formula, space group, system, theory, remark, ⁶⁹Ga isotropic hyperfine coupling [MHz], axial hyperfine coupling constant b of ⁶⁹Ga (with A∥ = a + 2b) [MHz]
wurtzite GaN, P63mc, "As on N's site next to Mn on Ga's site, charge -1, spin 5/2, about C3v symmetry, nucleus: Ga with 4 N at 1.95 to 1.96 Å, 4.64 Å from the atom with the most spin", HSE, the isotropic part lacks core polarization, 17.3, 0.95